First-principles data

Calculations on F at the Σ7 (321)[-111] symmetric tilt grain boundary in fcc Rh (substituting for Rh 1.4 Å from the boundary plane, one solute atom per 0.81 nm²) with DFT-r2SCAN (remark: this method missed its lab check) yield a segregation energy from a substitutional site in bulk Rh (negative if bound) of -0.86 eV.